AuCaSr2 in Pnma, (100) face, 11.9 Å film by DFT (r2SCAN) -> work function φ 2.64 eV
Y3Te2S2 in C2/m, (001) face, 14.4 Å film by DFT (r2SCAN) -> γ_surf 0.39 J/m2
WMoGe4, (110) film, about 9 Å thick by optB88-vdW -> near-Fermi-level density of states (DOS, window half-width ≈ 0.2 eV) 0.632 states/eV per atom
Ni2MgCa2 in Immm, (100) face, 10.3 Å film by DFT (r2SCAN) (remark: doubtful) -> near-Fermi-level density of states (DOS, window half-width ≈ 0.2 eV) 0.473 states/eV per atom
Zn4HgS3Te2 in R3m, (11-20) face, 6.1 Å film by DFT-PBEsol -> γ_surf 0.29 J/m2
In2PSb in Pm, lead incorporated on the indium sublattice (Pb_In) (site 4 of 6), 1 in 12 by DFT (LDA) (remark: doubtful: it includes the strain energy of another functional's geometry) -> substitutional energy 1.11 eV
D019 WIr3 in P63/mmc, neutral Ir vacancy, 24-atom cell, Ir-rich by DFT (r2SCAN) -> E_form 2.45 eV
ZnAu in P2_13, neutral gold vacancy defect (Vac_Au), 32-atom cell, Zn-rich by DFT (r2SCAN) -> E_form 0.47 eV